| Formula | Symmetry | Method | Static permittivity ε_s in the screened Coulomb potential of a point charge |
|---|---|---|---|
| Ba₃HfTi₂O₉ | Cm | DFT-r2SCAN | 120.4 |
| rhombohedral BaTiO₃ | - | r2SCAN+rVV10 | 46.6 |